Simulation summary

formula  space group  functional  result
Tl2MgCrF6  I4/mmm  r2SCAN+U  electron effective mass in the ab plane 0.82 m₀; me* along c 0.36 m₀
CsCrV2O7  P2/c  r2SCAN+U  electron effective mass along b 4.3 m₀; me* along c 6.2 m₀